Simulation summary

TiRuRh2 (space group P4/mmm) by LAK -> average DOS within approximately ±0.2 eV of the Fermi level 1.066 states/eV per atom, average v_F 3.900 10⁵ m/s
Ti4GaN2S (space group P-6m2), lattice parameters set to Ti4GaC2S values by GGA-PBEsol -> average DOS within approximately ±0.2 eV of the Fermi level 0.523 states/eV per atom
ZrRuCoSi2 (space group I-4m2) by r²SCAN -> average DOS within approximately ±0.2 eV of the Fermi level 0.433 states/eV per atom, intraband plasma frequency ω_p (isotropic average) 4.438 eV, Drude ħω_p (ab-plane component) 3.820 eV, c-axis Drude plasma frequency 5.468 eV, product of resistivity and electron mean free path, averaged over directions 14.06 10⁻¹⁶ Ω m², basal-plane ρλ 17.34 10⁻¹⁶ Ω m²
Ta2Ru (space group P4/mmm) by HSE -> average DOS within approximately ±0.2 eV of the Fermi level 0.376 states/eV per atom
SrPd2Sn2 (space group C2/m) by HSEsol -> average DOS within approximately ±0.2 eV of the Fermi level 0.350 states/eV per atom
CuCrSe2 (space group R3m) by DFT-LDA -> average DOS within approximately ±0.2 eV of the Fermi level 0.206 states/eV per atom, average v_F 1.914 10⁵ m/s, spin polarisation near the Fermi level 84.74 %, maximum atom-resolved spin moment 2.774 Bohr magnetons
TaAu2Cu (space group P4/mmm) by AM05 -> average DOS within approximately ±0.2 eV of the Fermi level 0.496 states/eV per atom, average v_F 6.813 10⁵ m/s
Pd5AlGe (space group P4/mmm) by GGA-PBEsol -> average DOS within approximately ±0.2 eV of the Fermi level 0.353 states/eV per atom, G_H 66.92 GPa, E_Hill 178.6 GPa, c11 242.1 GPa, c12 143.7 GPa, c13 152.6 GPa
VCrIr3Co3 (space group P-6m2) by PBEsol+SOC (remark: doubtful: the run may have ended in a false, metastable or unconverged electronic or spin state) -> average DOS within approximately ±0.2 eV of the Fermi level 0.977 states/eV per atom, maximum atom-resolved spin moment 0.163 Bohr magnetons, maximum absolute local orbital moment 0.003 Bohr magnetons
ordered BaRhSi1.5Ge1.5 (space group C2), uniaxial [001] strain of -0.75% by HSE -> average DOS within approximately ±0.2 eV of the Fermi level 0.348 states/eV per atom, elastic strain energy 0.417 meV/atom, uniaxial stress σ (positive in tension) -0.878 GPa
ZrMo3B4 (space group Pmm2) by r²SCAN -> average DOS within approximately ±0.2 eV of the Fermi level 0.354 states/eV per atom
ordered Zr0.5Ti0.5MoSi (space group P4mm) by r2SCAN-L -> average DOS within approximately ±0.2 eV of the Fermi level 0.646 states/eV per atom
Y2LaGaN (space group P4/mmm) by r2SCAN+SOC -> average DOS within approximately ±0.2 eV of the Fermi level 0.388 states/eV per atom
LaZn3In (space group I4mm) by PBEsol+SOC -> average DOS within approximately ±0.2 eV of the Fermi level 0.420 states/eV per atom
La2ZrScGe2 (space group Immm), pressure: 8 GPa by r2SCAN+D3(BJ)-ATM -> average DOS within approximately ±0.2 eV of the Fermi level 1.078 states/eV per atom
TiNbGe2Si2 (space group F222) by GGA-PBEsol -> average DOS within approximately ±0.2 eV of the Fermi level 0.283 states/eV per atom, G_H 116.2 GPa, E_Hill 279.0 GPa, intraband plasma frequency ω_p (isotropic average) 4.167 eV, product of resistivity and electron mean free path, averaged over directions 20.41 10⁻¹⁶ Ω m², Poisson's ratio (Hill) 0.201
La2PtRhP2 (space group P-6m2) by GGA-PBEsol -> average DOS within approximately ±0.2 eV of the Fermi level 0.351 states/eV per atom, G_H 44.70 GPa, E_Hill 120.0 GPa, c11 218.3 GPa, c12 139.1 GPa, c13 75.62 GPa
La2YGa (space group P4/mmm) by HSE (remark: doubtful) -> average DOS within approximately ±0.2 eV of the Fermi level 0.753 states/eV per atom
EuGe2-type BaSi2, uniaxial [11-20] strain of -0.8% by LDA+SOC -> average DOS within approximately ±0.2 eV of the Fermi level 0.329 states/eV per atom, average v_F 5.789 10⁵ m/s
ordered Sr0.5Ca1.5Zn (space group P4/mmm) by WC -> average DOS within approximately ±0.2 eV of the Fermi level 0.833 states/eV per atom
Ba2ZnGe (space group Fm-3m) by GGA-PBEsol -> average DOS within approximately ±0.2 eV of the Fermi level 0.152 states/eV per atom, average v_F 4.549 10⁵ m/s
Ba2RuCuN (space group P4/mmm) by PBEsol+SOC -> average DOS within approximately ±0.2 eV of the Fermi level 0.394 states/eV per atom
Pt2Ni2CuRu3 (space group Fmmm) by MS-B86bl -> average DOS within approximately ±0.2 eV of the Fermi level 1.448 states/eV per atom
BeCu2PbSe4 (space group I-42m), lattice parameters set to BeCu2GeSe4 values by r²SCAN -> average DOS within approximately ±0.2 eV of the Fermi level 0.268 states/eV per atom